Simulation summary

Task: estimate the BEEF-vdW result for MgGa2S2Te2 (C2).
Answer: E_f -0.72 eV/atom

Q: What does PBEsol give for RaO (P63/mmc)?
A: The static dielectric constant κ is 28.7.

Q: What does OFR2 give for NbC (P-6m2)?
A: The D(E) averaged from about 0.2 eV below to about 0.2 eV above E_F is 0.829 states/eV per atom and the average Fermi velocity is 3.614 10⁵ m/s.

Task: estimate the rSCAN result for monoclinic SnGeSi (C2/m) (under biaxial strain of -2.4% in the (100) plane, other dimensions fixed) (remark: doubtful: the gap is so narrow that the bands may be crossed or inverted).
Answer: theoretical electronic band gap 0.08 eV

Task: estimate the SevenNet-l3i5 (machine-learned potential) result for monoclinic Ca₂SnGeTe₄ (P2/m).
Answer: VRH shear modulus G 21.77 GPa, aggregate Young's modulus Y (VRH) 54.75 GPa, Poisson's ratio (Hill) 0.258, polycrystalline longitudinal sound velocity 3.625 km/s, shear sound speed (polycrystalline) 2.072 km/s and θ_D from elastic constants 215.9 K

Q: What does LDA give for cubic perovskite SrFeO3 (Pm-3m)?
A: The D(E) averaged from about 0.4 eV below to about 0.4 eV above E_F is 0.251 states/eV per atom, the spin polarization near the Fermi level is -34.28 % and the maximum atom-resolved spin moment is 2.530 μ_B.
As measured, SrFeO3 (Pm-3m) has an ordered moment of 2.7 μB (cubic perovskite, for Fe, 77 K, stoichiometric, helical order).

Task: estimate the r2SCAN result for monoclinic Li₂PbGeSe₃S (Cm).
Answer: highest zone-center phonon frequency of the computed cell 369.5 cm⁻¹ and formation energy referenced to the I4̄2m phases of Li₂PbGeSe₄ and Li₂PbGeS₄ -0.218 meV/atom

Q: What does PET-OMat-S (machine-learned potential) give for trigonal Ti₄Si₂CN (P3̄m1)?
A: The elastic constant C44 is 140.9 GPa, the Poisson's ratio (Hill) is 0.235, the polycrystalline longitudinal sound velocity is 8.505 km/s, the shear sound speed (polycrystalline) is 5.005 km/s and the θ_D from elastic constants is 708.0 K.